{"formula": "pyrochlore lutetium pyrogermanate", "sg": "Fd-3m", "xc": "hybrid DFT (HSE06)", "computed direct gap Eg^dir [eV]": 5.49, "ρ_calc [g/cm³]": 8.52, "ΔE vs. competing phases [meV atom⁻¹]": 6}
{"formula": "AcCuMgS3", "sg": "Cmcm", "xc": "DD-r2SCANH with spin-orbit coupling", "computed electronic band gap [eV]": 2.49}
{"formula": "SrCa2Se2S", "sg": "I4mm", "xc": "vdW-DF-cx", "ΔHf [eV/atom]": -2.14}
{"formula": "LiMn2ReO6", "sg": "R3", "xc": "DFT (r2SCAN)", "ρ_calc [g/cm³]": 6.39, "ΔE vs. competing phases [meV atom⁻¹]": 60, "crystal binding energy relative to isolated atoms [eV/atom]": 5.22}
{"formula": "Na2CuFe2O6", "sg": "C2", "xc": "DFT (r2SCAN)", "magnetic moment [μB per atom]": 0.00}
{"formula": "ordered RbBa0.5Ca0.5Br3", "sg": "P21/c", "xc": "r2SCAN+rVV10", "magnetic moment [μB per atom]": 0.00}
{"formula": "CeCoCu", "sg": "Pnma", "xc": "DFT (r2SCAN)", "magnetic moment [μB per atom]": 0.00}
{"formula": "K2FeCl6", "sg": "I4/mmm", "xc": "DFT (PBE)", "ρ_calc [g/cm³]": 2.41, "ΔE vs. competing phases [meV atom⁻¹]": 22, "crystal binding energy relative to isolated atoms [eV/atom]": 2.97}